Co4Ca4BCSi2 (C2/m); GGA-PBEsol; calculated E_gap 0.00 eV